## BaSrRu2O6 (space group #38)
PBE results
remark: doubtful: it includes the strain energy of another functional's geometry
ΔEf: -1.69 eV/atom